Computed values

crystal  case  method  remark  result
F-terminated Si(100)-(2×1), one F per dimer atom  etch step F2(g) → F (on a further Si) + F (on its neighbour Ge and a further Si), with the surface's Ge-Si parted (the first reaction of F2 near the Si-Ge back bond of (*Ge)(*Si)SiF2; once the site has reacted with 1 F2; Ge in place of one of the site's Si neighbours), 1.18 nm² surface cell  RPBE//r2SCAN+rVV10  not checked against measurements  adsorption energy of the unreacted molecule (negative = exothermic) 0.17 eV; ΔE_rxn (separated reactants → product) -4.77 eV
non-crystalline SiO₂ with 4.1 surface OH per nm²  reaction O-H* + SiMe3(NC4H8) → O-SiMe2(NC4H8)* + CH4 (first ligand exchange), 1.45 nm² surface cell  r2SCAN+rVV10  not checked against measurements; one patch of a glass that a learned potential made; the reference surface relaxed to a lower form  precursor-state adsorption energy before reaction (negative = bound) -1.15 eV; E_rxn (separated products vs. separated reactants) -1.80 eV; reaction energy for the lowest-energy site found, between separated reactants and separated products -2.32 eV; energy of the adsorbed products relative to the separated reactants, before desorption -1.94 eV; E_des of the gaseous product 0.14 eV